Calculated properties

1. reaction Rh(C2H4)2(acac)* → Rh(CH3C(O)CHC(CH2)O)(C2H4)2* + H* on Rh(111) precovered with 5.1 C2H5 per nm², 1.57 nm² cell, acac: acetylacetonate: optB88-vdW//rev-vdW-DF2 (remark: the same calculation in rev-vdW-DF2 missed its lab check on clean surfaces' barriers; the barrier may be too high, as the path starts above the reactants' lowest state) transition-state energy relative to the adsorbed reactant 1.56 eV, apparent activation barrier, referenced to the gas-phase reactant 0.59 eV
2. dissociation of adsorbed Al(N(CH3)2)Cl into adsorbed AlCl and adsorbed N(CH3)2 on Al-terminated D023-ZrAl3(110): RPBE//rev-vdW-DF2 transition-state energy relative to the adsorbed reactant 0.78 eV
3. surface reaction Mo(CH2CHCH2)(CO)2_ads → Mo(CH2CHCH2)(CO)_ads + CO_ads over Mo(111): optB88-vdW//rev-vdW-DF2 (remark: the same calculation in rev-vdW-DF2 missed its lab check) transition-state energy relative to the adsorbed reactant 0.09 eV
4. MoF5* → MoF4* + F* on Mo-precovered, Si-terminated Mo3Si(110) (17.7 Mo/nm²), surface cell area 1.35 nm²: RPBE//rev-vdW-DF2 (remark: an adsorbed state may be short-lived; it may split as it lands; further bonds break past the saddle) transition-state energy relative to the adsorbed reactant 0.02 eV
5. dissociation of adsorbed CH3NHCH into adsorbed CH3NHC and H on the Co/Si-terminated CoSi2(110) surface: optB88-vdW//rev-vdW-DF2 (remark: the same calculation in rev-vdW-DF2 missed its lab check) transition-state energy relative to the adsorbed reactant 0.94 eV
6. reaction CH3* → CH2* + H* on Si-terminated TaSi2(10-12) precovered with 7.9 CH3 per nm², surface cell area 1.53 nm²: r²SCAN+rVV10//rev-vdW-DF2 (remark: the same calculation in rev-vdW-DF2 missed its lab check on clean surfaces' barriers; the surface itself rearranges; the layer rearranges into a higher form than its reference, and a lower one may exist; the layer has a lower arrangement that the search missed) transition-state energy relative to the adsorbed reactant 0.64 eV
7. the reaction [CH3][N]1[Si]2[N]([CH3])[C]12[CH3]* → cyclo[C(CH3)N(CH3)SiN(CH3)]* on Ni(111): RPBE//rev-vdW-DF2 (remark: an earlier saddle may be higher; further bonds break past the saddle) transition-state energy relative to the adsorbed reactant 1.85 eV
8. reaction Ru(CH2CHCHCH2)(PhEt)* → Ru(PhEt)* + CH2CHCHCH2* on Ru(0001), PhEt: ethylbenzene: RPBE//rev-vdW-DF2 (remark: a bond is so stretched that an adsorbate may be little more than its pieces; DFT didn't follow the whole path) transition-state energy relative to the adsorbed reactant 1.20 eV
9. the reaction CH2CN* → CHCN* + H* on Al-terminated NiAl(100): optB88-vdW//rev-vdW-DF2 (remark: the same calculation in rev-vdW-DF2 missed its lab check) transition-state energy relative to the adsorbed reactant 1.65 eV
10. reaction TiCpCl3* → TiCl3* + (Cp)* on Si-terminated C54-TiSi2(111) precovered with 13.9 H per nm², surface cell area 1.36 nm²: r²SCAN+rVV10//rev-vdW-DF2 (remark: the same calculation in rev-vdW-DF2 missed its lab check on clean surfaces' barriers; the surface itself rearranges; may include a further rebuilding of the surface; the path may rise further; a lower path may have been missed; only an estimate, as no saddle converged) transition-state energy relative to the adsorbed reactant 2.07 eV, apparent activation barrier, referenced to the gas-phase reactant 1.47 eV
11. splitting of adsorbed CH into adsorbed carbon and hydrogen atoms on the iridium (111) surface already carrying 3.9 nitrogen atoms per square nanometer, surface cell area 1.03 nm²: optB88-vdW//rev-vdW-DF2 (remark: the same calculation in rev-vdW-DF2 missed its lab check on clean surfaces' barriers) transition-state energy relative to the adsorbed reactant 1.33 eV, reverse activation energy relative to the separately adsorbed products 0.58 eV, change in transition-state energy from the clean surface, with both energies relative to the gas 0.59 eV
12. loss of one H atom from adsorbed SiHI2 to the surface, forming SiI2* and H*, on Si-terminated Mo5Si3(110): RPBE//rev-vdW-DF2 transition-state energy relative to the adsorbed reactant 0.68 eV
13. decomposition of SiH2I2* to SiH2I* + I* over Ni/Si-terminated NiSi(111) in the presence of coadsorbed CO (8.6 nm⁻²), surface cell area 1.16 nm²: rev-vdW-DF2 (remark: this method missed its lab check on clean surfaces' barriers; the surface itself rearranges; it may split as it lands; the layer rearranges into a higher form than its reference, and a lower one may exist) transition-state energy relative to the adsorbed reactant 1.99 eV
14. dissociation of CHCHCCHCH* into CHCHCCHC* and H* on the Si-terminated HfSi(210) surface (lattice parameters b < c < a): r²SCAN+rVV10//rev-vdW-DF2 (remark: the same calculation in rev-vdW-DF2 missed its lab check) transition-state energy relative to the adsorbed reactant 1.02 eV
15. the reaction Hf(MeCp)(NH2)* → Hf(MeCp)* + NH2* on Hf/N-terminated HfN(100): optB88-vdW//rev-vdW-DF2 (remark: the same calculation in rev-vdW-DF2 missed its lab check) transition-state energy relative to the adsorbed reactant 1.41 eV
16. the reaction AlCl3* → AlCl2* + Cl* on Al-terminated RuAl(100) precovered with 2.5 acac per nm², 1.61 nm² cell, acac: acetylacetonate: rev-vdW-DF2 (remark: this method missed its lab check on clean surfaces' barriers; the saddle has no imaginary mode on a rigid slab) transition-state energy relative to the adsorbed reactant 0.77 eV